According to MACE-MPA-0 (machine-learned potential), AlPt2 in I4/mmm, tetragonal has a lowest optical phonon frequency at Γ (imaginary shown as negative) of 53.83 1/cm.
At the PET-OMAD-S (machine-learned potential) level, GeC in R-3m, rhombohedral (lattice parameters set to SiC values) shows a lowest optical phonon frequency at Γ (imaginary shown as negative) of 125.3 1/cm.